Simulation summary

Crystal	Case	Method	Remark	Effective CN of O	Mean bond length at O sites [Å]
monoclinic P21/c Hf0.25Zr0.75O2 with 6.25% cation-site Al doping and 1.56% of O sites vacant for charge compensation	no applied stress, one SQS realization with cell contents Zr23Hf7Al2O63	r2SCAN+rVV10	-	3.3	2.115
polar orthorhombic (Pca21) Hf0.5Zr0.5O2 with Sr on 3.12% of the cation sites and compensating vacancies on 1.56% of the O sites	clamped to the polar phase's (111) plane at +2% biaxial strain, in its own lowest orientation, one quasi-random Zr16Hf15SrO63 cell	r2SCAN+rVV10	-	3.3	2.146
barium and niobium co-doped HfO2, antipolar orthorhombic phase (Pbca), at 3.12% and 6.25% of cation sites, respectively	no applied stress, one SQS realization with cell contents Hf29Nb2BaO64	r2SCAN+rVV10	-	3.3	2.127
polar orthorhombic (Pca21) ZrO2 with Ba on 6.25% of the cation sites and Nb on 12.5% of the cation sites	stress-free, one quasi-random Zr26Nb4Ba2O64 cell	r2SCAN+rVV10	-	3.1	2.129
Hf0.75Zr0.25O2 in the tetragonal P42/nmc structure with Ba replacing 6.25% of the cations, charge-balanced by vacancies on 3.12% of the O sites	no applied stress, one SQS realization with cell contents Hf23Zr7Ba2O62	r2SCAN+rVV10	the tetragonal cell is distorted, and is tetragonal only on average	3.3	2.143
calcium and tantalum co-doped HfO2, monoclinic P21/c polymorph, 6.25% and 12.5% of cation sites respectively	no applied stress, one SQS realization with cell contents Hf26Ta4Ca2O64	r2SCAN+rVV10	-	3.3	2.117
(Na, Y)-codoped ZnO in the rocksalt structure (8.33% and 8.33% of cation sites, respectively)	no applied stress, one SQS realization with cell contents Zn40Na4Y4O48	r2SCAN+rVV10	-	5.7	2.152
layered hexagonal (held flat) Zn0.67Mg0.33O with In on 4.17% of the cation sites and compensating vacancies on 2.08% of the cation sites	stress-free, one quasi-random Zn29Mg16In2O48 cell	r2SCAN+rVV10	-	4.6	2.036